DFT results

With a collision-limit estimate on r2SCAN-D4//PBE0-D3(BJ), we obtain for the gas-phase reaction SbMe2(iBu) → SbMe2 + iBu (remark: not checked against measurements) a maximum possible log10 k∞ at 200 °C, k∞ in s⁻¹ of -3.9, a maximum possible log10 k∞ at 300 °C, k∞ in s⁻¹ of 0.2 and a maximum possible log10 k∞ at 400 °C, k∞ in s⁻¹ of 3.2.
Calculations on the gas-phase reaction YCp3(NMe3) → YCp3 + NMe3 with a collision-limit estimate on ωB97M(2)//PBE0-D3(BJ) (remark: not checked against measurements) yield a maximum possible log10 k∞ at 200 °C, k∞ in s⁻¹ of 11.9 and a maximum possible log10 k∞ at 300 °C, k∞ in s⁻¹ of 13.0.
Calculations on the gas-phase reaction [GaI]2 → 2 GaI with a collision-limit estimate on r2SCAN-D4//PBE0-D3(BJ) (remark: not checked against measurements) yield a maximum possible log10 k∞ at 200 °C, k∞ in s⁻¹ of 8.4, a maximum possible log10 k∞ at 300 °C, k∞ in s⁻¹ of 9.7 and a maximum possible log10 k∞ at 400 °C, k∞ in s⁻¹ of 10.7.
Calculations on the gas-phase reaction Zr(NMe2)3(OH) → Zr(NMe2)3 + OH with a collision-limit estimate on ωB97M-V//PBE0-D3(BJ) (remark: not checked against measurements) yield a maximum possible log10 k∞ at 200 °C, k∞ in s⁻¹ of -42.6, a maximum possible log10 k∞ at 300 °C, k∞ in s⁻¹ of -32.3 and a maximum possible log10 k∞ at 400 °C, k∞ in s⁻¹ of -25.1.
Calculations on the gas-phase reaction TaCl4(NEt2) → TaCl3(NEt2) + Cl with a collision-limit estimate on r2SCAN-D4//PBE0-D3(BJ) (remark: not checked against measurements) yield a maximum possible log10 k∞ at 200 °C, k∞ in s⁻¹ of -23.8, a maximum possible log10 k∞ at 300 °C, k∞ in s⁻¹ of -16.6 and a maximum possible log10 k∞ at 400 °C, k∞ in s⁻¹ of -11.6.
Calculations on the gas-phase reaction Zr(OSiMe3)4 → Zr(OSiMe3)3 + OSiMe3 with a collision-limit estimate on ωB97M-V//PBE0-D3(BJ) (remark: not checked against measurements) yield a maximum possible log10 k∞ at 200 °C, k∞ in s⁻¹ of -41.2, a maximum possible log10 k∞ at 300 °C, k∞ in s⁻¹ of -30.3 and a maximum possible log10 k∞ at 400 °C, k∞ in s⁻¹ of -22.6.
Calculations on the gas-phase reaction Rh(allyl)(CO)3 → Rh(CO)3 + allyl with a collision-limit estimate on ωB97M(2)//PBE0-D3(BJ) (remark: not checked against measurements; far from the other functionals) yield a maximum possible log10 k∞ at 200 °C, k∞ in s⁻¹ of -9.1, a maximum possible log10 k∞ at 300 °C, k∞ in s⁻¹ of -4.0 and a maximum possible log10 k∞ at 400 °C, k∞ in s⁻¹ of -0.4.
Calculations on the gas-phase reaction SeH(NCO) → SeH + NCO with a collision-limit estimate on ωB97M(2)//PBE0-D3(BJ) (remark: not checked against measurements) yield a maximum possible log10 k∞ at 200 °C, k∞ in s⁻¹ of -10.7, a maximum possible log10 k∞ at 300 °C, k∞ in s⁻¹ of -5.9 and a maximum possible log10 k∞ at 400 °C, k∞ in s⁻¹ of -2.5.
With a collision-limit estimate on r2SCAN-D4//PBE0-D3(BJ), we obtain for the gas-phase reaction Bi(NHtBu)3 → Bi(NHtBu)2 + NHtBu (remark: not checked against measurements) a maximum possible log10 k∞ at 200 °C, k∞ in s⁻¹ of -1.5, a maximum possible log10 k∞ at 300 °C, k∞ in s⁻¹ of 2.5 and a maximum possible log10 k∞ at 400 °C, k∞ in s⁻¹ of 5.2.
Calculations on the gas-phase reaction Ni(CO)3(SMe2) → Ni(CO)2(SMe2) + CO with a collision-limit estimate on ωB97M(2)//PBE0-D3(BJ) (remark: not checked against measurements) yield a maximum possible log10 k∞ at 200 °C, k∞ in s⁻¹ of 1.9, a maximum possible log10 k∞ at 300 °C, k∞ in s⁻¹ of 4.7 and a maximum possible log10 k∞ at 400 °C, k∞ in s⁻¹ of 6.6.
Calculations on the gas-phase reaction Ti(MeCp)(NH2)3 → Ti(MeCp)(NH2)2 + NH2 with a collision-limit estimate on PBE0-D3(BJ) (remark: not checked against measurements) yield a maximum possible log10 k∞ at 200 °C, k∞ in s⁻¹ of -14.7, a maximum possible log10 k∞ at 300 °C, k∞ in s⁻¹ of -9.0 and a maximum possible log10 k∞ at 400 °C, k∞ in s⁻¹ of -4.9.
With a collision-limit estimate on ωB97M(2)//PBE0-D3(BJ), we obtain for the gas-phase reaction Ti(NH2)2(NMe2)2 → Ti(NH2)(NMe2)2 + NH2 (remark: not checked against measurements) a maximum possible log10 k∞ at 200 °C, k∞ in s⁻¹ of -23.0, a maximum possible log10 k∞ at 300 °C, k∞ in s⁻¹ of -15.8 and a maximum possible log10 k∞ at 400 °C, k∞ in s⁻¹ of -10.8.
Calculations on the gas-phase reaction [Bi(OMe)3]2 → 2 Bi(OMe)3 with a collision-limit estimate on ωB97M-V//PBE0-D3(BJ) (remark: not checked against measurements) yield a maximum possible log10 k∞ at 200 °C, k∞ in s⁻¹ of 9.8, a maximum possible log10 k∞ at 300 °C, k∞ in s⁻¹ of 11.5 and a maximum possible log10 k∞ at 400 °C, k∞ in s⁻¹ of 12.8.
Calculations on the gas-phase reaction GeH2(SMe2) → GeH2 + Me2S with a collision-limit estimate on CCSD(T)//PBE0-D3(BJ) (remark: not checked against measurements) yield a maximum possible log10 k∞ at 200 °C, k∞ in s⁻¹ of 6.7, a maximum possible log10 k∞ at 300 °C, k∞ in s⁻¹ of 8.4 and a maximum possible log10 k∞ at 400 °C, k∞ in s⁻¹ of 9.6.
With a collision-limit estimate on CCSD(T)//PBE0-D3(BJ), we obtain for the gas-phase reaction ZnCl2(NCMe) → ZnCl2 + MeCN (NCMe: acetonitrile) (remark: not checked against measurements) a maximum possible log10 k∞ at 200 °C, k∞ in s⁻¹ of 8.0, a maximum possible log10 k∞ at 300 °C, k∞ in s⁻¹ of 9.2 and a maximum possible log10 k∞ at 400 °C, k∞ in s⁻¹ of 10.1.
Calculations on the gas-phase reaction SeH(iPr) → SeH + iPr with a collision-limit estimate on r2SCAN-D4//PBE0-D3(BJ) (remark: not checked against measurements) yield a maximum possible log10 k∞ at 200 °C, k∞ in s⁻¹ of -7.7, a maximum possible log10 k∞ at 300 °C, k∞ in s⁻¹ of -3.3 and a maximum possible log10 k∞ at 400 °C, k∞ in s⁻¹ of -0.1.